DFT results

Formula	Space group	Method	Formation energy [eV atom⁻¹]
AgTiO3	Im-3	DFT (r2SCAN)	-2.00
cubic Ba$_{2}$VCl$_{6}$	Fm-3m	DFT (PBE)	-2.08